Simulation summary

When S₂SeSn₆Te₃ [No. 12] is calculated with HSE06 (remark: doubtful: it includes the strain energy of another functional's geometry), the E_form is -0.3 eV/atom. We ran r2SCAN on Ga substituting for Zn in ZnSiO3 [R3m] (1 in 7) and found that its unit-cell edge length a is 3.115 Å, its lattice parameter c is 16.64 Å, its mean dopant-site bond length (CN = 6) is 1.995 Å and its atomic volume change ΔΩ/Ω_0 is -0.750 %. When a (110)-oriented surface of ordered SnS₀.₂Se₀.₈ [No. 139] (11.8 Å film) is calculated with HSE06, the conduction band minimum below the vacuum level is 3.4 eV. When CaMnOS [No. 36] is calculated with PBEsol (remark: not the ground state), the transverse wave speed c_T in a polycrystalline solid is 3.025 km/s and the Debye temperature from elastic wave velocities is 386.4 K. When a (101̄1)-oriented surface of Au₂Sn₃ [No. 167] (5.9 Å film) is calculated with r2SCAN, the density of states within about 0.2 eV of the Fermi energy is 0.470 states/eV per atom. When a (010)-oriented surface of Ca₂GaSi [No. 38] (13.2 Å film) is calculated with r2SCAN, the electron work function is 3.4 eV. When Au at the Rh position (AuRh) in Pd₁₃Rh₂ [No. 2] (1 in 4) is calculated with HISS, the density of states within about 0.4 eV of the Fermi energy is 0.422 states/eV per atom and the spin polarisation in the vicinity of the Fermi level is -62.35 %. We ran r2SCAN on a (112̄0)-oriented surface of AsLaPd [No. 194] (4.4 Å film) and found that its IP is 4.1 eV. We ran HSE06 on a neutral vacancy on the vanadium sublattice (v_V) (site 1 of 2) in AuC₂CuV₄ [No. 187] (32-atom cell) and found that its density of states within about 0.4 eV of the Fermi energy is 0.511 states/eV per atom. We ran r2SCAN on a neutral vacancy on the C sublattice (VC) (site 3 of 4) in C₃Ta₂Ti [No. 164] (48-atom cell) and found that its average nearest-neighbor outward relaxation at the defect site is 0.096 Å and its maximum host-atom displacement Δr_max is 0.096 Å. We ran PBEsol on the (001) surface of ScBiO3 [P21/c] (11.3 Å film) and found that its IP is 5.5 eV. We ran LDA on InSSb [No. 12] and found that its E_form is -0.4 eV/atom. When Sr substituting for Ca in a sheet of CaHI (25% Sr) is calculated with r2SCAN, the conduction band minimum below the vacuum level is 2.5 eV. When a (110)-oriented surface of MoPdTi₂ [No. 225] (4.4 Å film) is calculated with HSE06, the density of states within about 0.2 eV of the Fermi energy is 0.588 states/eV per atom. We ran LDA on Sc3GeTe2 [C2/c] and found that its density of states within about 0.4 eV of the Fermi energy is 0.422 states/eV per atom. We ran r2SCAN on the (10-10) surface of K4ZnSb2 [R-3m] (6.9 Å film) and found that its mean nearest-neighbour distance is 3.022 Å, its separation of the film's two opposite outermost atomic planes is 7.794 Å and its shortest interatomic distance d_min is 2.438 Å.